DFT results

At the HSE06 with spin–orbit coupling level, electron carriers in Hf₂Se₃S₃ (Pm, monoclinic) shows a Seebeck coefficient at 300 K (doping 1e+18 per cm³) of -580 μV/K, a Seebeck coefficient at 300 K (doping 1e+19 per cm³) of -384 μV/K, a Seebeck coefficient at 300 K (doping 1e+20 per cm³) of -205 μV/K and a Seebeck coefficient at 300 K (doping 1e+21 per cm³) of -56 μV/K.

At the HSE06 with spin–orbit coupling level, electron carriers in SnBa₂SbAs (P2₁/m, monoclinic) shows a Seebeck coefficient at 300 K (doping 1e+18 per cm³) of -336 μV/K, a Seebeck coefficient at 300 K (doping 1e+19 per cm³) of -156 μV/K and a Seebeck coefficient at 300 K (doping 1e+20 per cm³) of -47 μV/K.